Calculated properties

Al on Hf's site next to Zr on Hf's site in monoclinic HfO2 in P21/c (charge -1) was studied in r²SCAN, where its q_Bader(O) for one atom 3.0 Å from the defect center (higher of 2 distinct values at this distance) equals -1.30 e, its Bader charge of one Hf atom 3.0 Å from the defect center equals 2.64 e, its Bader charge of one O atom 3.1 Å from the defect center equals -1.43 e, its Bader charge of one O atom 3.2 Å from the defect center equals -1.30 e, its Bader charge of one O atom 3.5 Å from the defect center equals -1.42 e and its Bader charge of one O atom 3.8 Å from the defect center equals -1.35 e.